Simulation summary

## fluorinated β-Ga₂O₃ (010) surface with an F coverage of 11.6 nm⁻², reaction Ga* + F* + H2O(g) → Ga(OH)* + HF(g) at a top Ga atom (originally bonded to 3 F and 2 O), 1.37 nm² cell
rev-vdW-DF2//r²SCAN+rVV10 results
remark: not checked against measurements; the surface is metastable, as it has a lower form
reaction energy of ligand uptake: -0.12 eV

## 5-coordinate surface site on α-AlF₃(01-12), reaction Al(NH2)2* + F* + NH3(g) → Al(NH2)3* + HF(g) at a top Al atom (originally bonded to 5 F), 1.92 nm² cell
r²SCAN+rVV10 results
remark: not checked against measurements; a state may be metastable
reaction energy of ligand uptake: 1.46 eV